Computed values

r²SCAN0 gives LuInS2 (lutetium indium sulfide) (space group R3m) a calculated min. direct gap of 3.390 eV.
hybrid DFT (HSE06) predicts that TiSiC2 (space group P-4m2) (-1.5% uniaxial strain along [110]) has a calculated min. direct gap of 1.610 eV.
hybrid DFT (HSE06) gives Cs4Na2Li2TeSe3 (space group Fmm2) (at 6 GPa) a calculated min. direct gap of 3.065 eV.
hybrid DFT (HSE06) gives Ag2CdGeCl6 (space group R3) a calculated min. direct gap of 3.886 eV.
sX-LDA gives LiCuAl2Se4 (lithium copper aluminum selenide) (space group I-42m) a calculated min. direct gap of 2.649 eV.
hybrid DFT (HSE06) predicts that Sr2CaSnTe2Se2 (space group P2/m) (+3.6% shear strain between [001] and [010]) has a calculated min. direct gap of 2.313 eV.
hybrid DFT (HSE06) gives Al3NAs2 (space group Imm2) a calculated min. direct gap of 0.569 eV.
hybrid DFT (HSE06) predicts that Ba2InPO6 (space group Fm-3m) has a calculated min. direct gap of 2.304 eV.